Calculated properties

At the r2SCAN+rVV10 level, the reaction ScBr* + F* + HBr(g) → ScBr2* + HF(g) at a top Sc atom (originally bonded to 6 F) on ScF₃(100) (6-fold coordinated site) (surface unit cell of 1.62 nm²) (remark: not checked against measurements) shows a ligand-uptake reaction energy of -0.02 eV. According to r2SCAN on HSE06 geometries, the V_O–V_O center in tetragonal germanium oxide (charge +1, spin 1/2, about C2h symmetry, nucleus: O with 3 Ge at 1.85 to 1.95 Å, 3.14 Å from the atom with the most spin, mean of 4 alike) (remark: in a test radical the isotropic part was over 25% off the all-electron value) has a ¹⁷O isotropic hyperfine coupling constant of -12.7 MHz and an anisotropic ¹⁷O hyperfine coupling constant b (A∥ = a + 2b) of -2.19 MHz. At the r2SCAN+rVV10//rev-vdW-DF2 level, the reaction Ni(CH2CHCH2)2(g) + 17/2 O2(g) → Ni(s) + 6 CO2(g) + 5 H2O(g) (remark: this method missed its lab check, putting depositions too far uphill) shows a ΔE_elec of reaction of -36.35 eV, a free energy of reaction, ΔGr, at 200 °C and a partial pressure of 1 bar for each gas of -36.79 eV, a free energy of reaction, ΔGr, at 300 °C and a partial pressure of 1 bar for each gas of -36.94 eV and a free energy of reaction, ΔGr, at 400 °C and a partial pressure of 1 bar for each gas of -37.10 eV. According to DFT-HSE06, the Mnᵢ–Au_Si center in elemental silicon (total spin moment of 3 μB in the +1 charge state and 4 μB in the 0 charge state) (remark: may be a broken-symmetry spin state; such values missed their lab check) has an emission FWHM at 0 K for electron capture in charge state +1 of 0.10 eV and a 0 K emission peak width (FWHM) for capture of a VBM hole by the 0 charge state of 0.10 eV. According to HSE06-D3(BJ)//r2SCAN+rVV10, the etch step (*Ge)(*GeH)GeBr2 → the surface without it + GeBr2(g) (GeBr2 leaving; once the site has reacted with 1 HBr) on Ge(110), with one H on each top Ge atom (1.36 nm² cell) (remark: not checked against measurements) has an energy of reaction to the adsorbed products, before desorption of 0.21 eV. According to r2SCAN-D4/SMD//B3LYP-D4, the aqueous cleavage of the Ge-Ge bond of Ge(OH)2-Ge on an edge of a ten-atom cage cut from germanium and capped with H, as on a (100) face (a cluster model of germanium) by OH⁻ (3 further explicit waters, etchant at 1 mol/L, associative path) (remark: this method missed its lab check; the change with temperature is unreliable; ωB97M-V's barriers for Ge and SiGe are far above those from measured etch rates) has a log10 of the Eyring rate constant per bond (s⁻¹) at 80 °C and 1 M etchant of 2.5. At the DFT-PBEsol level, the band of the C-H stretch of CH2 bonded to two Mo and N (the higher in wavenumber of 2 such; one mode per cell) at the reacting site after the step NMe2* → MeN=CH2* + H* (earlier: NMe2 is adsorbed alone) on bare Mo(110) (1.1 nm² cell) (remark: not checked against measurements; the product may have lower forms) shows an out-of-plane IR intensity per cell of 0.0 km/mol. According to r2SCAN+rVV10 with HSE06 band edges, K_Bi in tellurobismuthite (bismuth(III) telluride) (using elemental reference phases for the atomic chemical potentials) (remark: not checked against measurements) has a ΔHf (EF = E_VBM + Eg/2) of -0.81 eV and a most stable charge state with the Fermi level at midgap of -2 e. According to PBE0-D3(BJ) on r2SCAN+rVV10 geometries, the reaction Ge-Se + HCl → Ge-Cl + H-Se of one molecule with one Ge-Se bond in a-GeSe (one selected typical bond of 2.43 Å, first shell of 2 Se and 1 Ge around the attacked Ge and 2 Ge around the departing Se, whose bond angle is 104°) (remark: a learned potential made the glass; the attacked bond doesn't fully break) has a calculated transition-state band gap at Γ of 1.94 eV and a calculated Γ-point electronic gap of the cell in the reaction's final state of 1.96 eV. At the DD-PBE0 on HSE06 geometries level, Sc on Ga's site next to a vacancy of N in wurtzite GaN [P63mc] (charge +2, spin 1/2, about Cs symmetry) shows a net spin magnetization summed over all Ga sites of 0.48 electrons, a net spin magnetization summed over all N sites of 0.32 electrons and a net spin magnetization summed over all Sc sites of 0.20 electrons. At the binary-encounter-Bethe (BEB) theory on G0W0 levels//ωB97X-D3(BJ) level, gaseous MoCl(CO)4 (name: tetracarbonylchloromolybdenum) (remark: not checked against measurements) shows an electron-impact TICS at 10 eV of 0.501 Å², an electron-impact TICS at 12 eV of 1.40 Å², an electron-impact TICS at 15 eV of 3.28 Å², an electron-impact TICS at 20 eV of 7.19 Å², an electron-impact TICS at 30 eV of 13.6 Å² and an electron-impact TICS at 50 eV of 19.1 Å². At the r2SCAN on HSE06 geometries level, In on P's site in zinc-blende InP [F-43m] (charge 0, spin 1, about C3v symmetry, nucleus: In with 3 P at 2.56 to 2.57 Å and 1 In at 2.65 Å, 2.65 Å from the atom with the most spin) (remark: the isotropic part lacks core polarization; in a test radical the isotropic part was over 25% off the all-electron value) shows an isotropic part of the ¹¹⁵In hyperfine interaction of -107 MHz and a ¹¹⁵In anisotropic HF coupling A_aniso (A∥ = A_iso + 2A_aniso) of -1.81 MHz. At the LAK on r2SCAN geometries level, a Zn atom (bonded to 4 O; 3.20 Å from the defect) at interstitial H (charge -1; as H on metal; nearest metals Zn at 1.6 Å, Zn at 1.8 Å, Ga at 2.9 Å, Zn at 3.2 Å and Zn at 3.3 Å) in amorphous gallium-zinc oxide (1:1 Ga:Zn) (remark: such values missed their lab check; a learned potential made the glass; usually not the lowest form at this charge) shows a ⁶⁷Zn C_Q of 18.2 MHz. According to r2SCAN+rVV10//rev-vdW-DF2, solid Cr(C10H9)2 (C10H9 has SMILES Cc1cc2cccc[c-]2c1) (2 formula units per primitive cell of the P21/c molecular crystal) (remark: the same calculation in rev-vdW-DF2 missed its lab check on differences between like compounds; melting and decomposition are ignored) has a decimal logarithm of the saturated vapour pressure in Pa at 25 °C of -4.4, a decimal logarithm of the saturated vapour pressure in Pa at 100 °C of -0.2, a decimal logarithm of the saturated vapour pressure in Pa at 150 °C of 1.8, a decimal logarithm of the saturated vapour pressure in Pa at 200 °C of 3.4 and a temperature at which the vapour pressure of the solid reaches 1 Torr of 432 K. At the DFT-r2SCAN level, nickel disilicide [Fm3̄m] (CaF2 prototype, tensile axis ∥ [100], all other σij = 0) (remark: past the first instability in r2SCAN) shows a stored elastic energy at 55% elongation of 753.0 meV atom⁻¹, a stored elastic energy at 57.5% elongation of 804.7 meV atom⁻¹, a stored elastic energy at 60% elongation of 856.8 meV atom⁻¹, a stored elastic energy at 62.5% elongation of 908.9 meV atom⁻¹, a stored elastic energy at 65% elongation of 960.9 meV atom⁻¹ and a stored elastic energy at 67.5% elongation of 1012.6 meV atom⁻¹. At the optB88-vdW//rev-vdW-DF2 level, loss of one H from BHOC(CH₃)(CHC(CH₃)(O))* to form BOC(CH₃)(CHC(CH₃)(O))* and H* on iridium (100) (remark: not checked against measurements) shows a ΔE_rxn (species adsorbed separately) of -0.82 eV. According to DFT-r2SCAN, a Ga atom (bonded to 5 O; 3.71 Å from the defect) at an O vacancy (charge +2; the missing O was bonded to 1 In and 2 Ga; nearest metals Ga at 2.2 Å, Ga at 2.4 Å, Ga at 2.8 Å, Ga at 2.8 Å and In at 2.9 Å) in amorphous indium-gallium oxide (1:5 In:Ga) (remark: such values missed their lab check; a learned potential made the glass) has a nuclear quadrupole coupling constant C_Q of ⁷¹Ga of 18.1 MHz and an electric-field-gradient (EFG) asymmetry η of 0.32. According to HSE06 ΔSCF on r2SCAN+rVV10 geometries, a surface O atom (bonded to H and 2 Ti; donating an H bond to N; level with the adsorbate-free surface's top heavy atom) beside the adsorbed product of the step NH3 → NH2* + H* (NH3 dissociates at a bond to H) on bare TiO₂ rutile (110) surface (adsorbed at a surface density of 0.87 × 10¹⁴ per cm²) (remark: the product may have lower forms) has an O 1s BE (vs. E_vac of the adsorbate-free surface, one-point calibration to experiment) of 536.98 eV and an O 1s binding energy shift relative to the substrate peak of 0.84 eV. At the r2SCAN+rVV10 level, the reaction O-H* + O-SiH(NMe2)2* → (O)2SiH(NMe2)* + HNMe2 (later ligand exchange; following O-H* + SiH(NMe2)3 → O-SiH(NMe2)2* + HNMe2; the grafted Si is bonded to one O of the surface) on hydroxylated α-Al2O3(0001), with 15.3 bridging OH per nm² (1.37 nm² cell) (remark: not checked against measurements) shows a reaction energy to the separated products at the best site found of 0.18 eV. At the r2SCAN molecular dynamics level, the recoil ejection of O from the surface of W(110) covered by a half-monolayer O adlayer in threefold hollows, (2×1) periodicity (50° off-normal (outward) kick at a random open azimuth to the topmost O with 3 O-W bonds to the surface, 9.075 eV, one trajectory, 1.13 nm² cell, 0 K) shows a restoring force F acting on the recoiling O atom at 8.17 fs of 4.02 eV/Å, a restoring force F acting on the recoiling O atom at 20.85 fs of 1.24 eV/Å, a restoring force F acting on the recoiling O atom at 38.23 fs of 0.36 eV/Å, a restoring force F acting on the recoiling O atom at 60.04 fs of -0.21 eV/Å, a restoring force F acting on the recoiling O atom at 77.02 fs of 0.07 eV/Å and a restoring force F acting on the recoiling O atom at 97.14 fs of -0.02 eV/Å. At the DFT-HSE06 level, the S_C–N_C center in 4H-carborundum (4H polytype, charge 0, spin 1/2, on the hexagonal site of C and the quasi-cubic site of C, about Cs symmetry, nucleus: C with 4 Si at 1.89 to 1.90 Å, 3.56 Å from the atom with the most spin) (remark: probably depends on the cell's size) shows an isotropic HFCC for ¹³C of 30.0 MHz, a dipolar part of the ¹³C hyperfine interaction, (A∥ − A_iso)/2 of 0.13 MHz, an atomic spin population (Voronoi partitioning) of 0.005 electrons and a s-orbital spin population in the atom's PAW sphere of 0.004 electrons. At the DFT-r2SCAN level, an O atom (bonded to 2 In and 1 Ga; to 2 In, 1 Ga and 1 Zn without the defect; 2.85 Å from the defect) at an O vacancy (charge 0; the missing O was bonded to 2 In, 1 Ga and 1 Zn; nearest metals Zn at 1.4 Å, In at 1.8 Å, In at 2.3 Å, Ga at 2.7 Å and Ga at 3.8 Å) in In-Ga-Zn oxide (amorphous, 2:3:1 metal atomic ratio) (remark: not checked against measurements; a learned potential made the glass; with the core hole its sign may differ) shows an initial-state O 1s binding energy relative to the average for oxygen in the defect-free film of 0.02 eV and an initial-state ΔBE(O 1s) vs. the same atom without the defect of -0.39 eV. According to DFT-PBEsol, the open step along [11-2] on the Ti-ended (111) surface of titanium mononitride [Fm3̄m] ((7 11 9) vicinal, unreconstructed one-layer step, 13.4 Å wide terraces, PBEsol lowest-energy edge termination at midpoint chemical potentials, least-coordinated Ti having 3 neighbours, Δn(N) = +1 per period vs. bulk and terraces) (remark: such dipoles came out smaller than the few measured ones) has a step dipole moment per repeat unit (positive when it reduces the work function) of 0.885 D. At the DFT-HSE06 level, a silicon vacancy close to the Si(001)/HfO₂ interface (0.3 Å into the Si from interface 2, the lower (001) face of Si against HfO2, at a site bonded to 2 O + 2 Si) (remark: one site in one model; one charge is only metastable; the defect moves or rebonds away from this site; includes a wider rearrangement of the stack; this method missed its lab check; includes rebonding) shows a mass-weighted atomic displacement on charge capture or emission, ΔQ (+2/+1) of 14.2 amu^½ Å.